r2SCAN+SOC run on Ca1 Nb2 O6 Sr1 [I-42m], magnesium substitutional on calcium, 1-in-4 replacement finished: ΔE_sub = 2.38 eV
r²SCAN run on Mo3 Nb1 W2 [Cmmm], neutral tungsten on the molybdenum site (next to 4 Mo and 4 W), cell size N_atoms = 36 finished: near-Fermi-level density of states (DOS, window half-width ≈ 0.4 eV) = 0.440 states/eV per atom
r²SCAN run on TaNbC2 [P4/nmm] finished: near-Fermi-level density of states (DOS, window half-width ≈ 0.4 eV) = 0.324 states/eV per atom
r²SCAN run on Mo1 Nb1 [Pm-3m] finished: near-Fermi-level density of states (DOS, window half-width ≈ 0.2 eV) = 0.551 states/eV per atom, average Fermi velocity = 8.780 10⁵ m/s
r²SCAN run on Al5 Co1 Ta1 Ti3 [P4mm], (110) slab, 7.9 Å thick film finished: vacuum work function = 4.20 eV
r2SCANh run on Al1 In3 N6 Sc2 [P31m] finished: theoretical energy gap = 2.51 eV
HSE run on Be1 P4 Si2 Zn1 [I-4], indium substitutional on zinc, 1-in-5 replacement (remark: doubtful: it includes the strain energy of another functional's geometry) finished: ΔE_sub = 1.66 eV
HSE run on Cu1 Ir3 La4 [Pmm2], neutral lanthanum on the iridium site (site 1 of 3), 32-atom cell, μi = μi(pure element) (remark: doubtful: it includes the strain energy of another functional's geometry) finished: E_f = 1.44 eV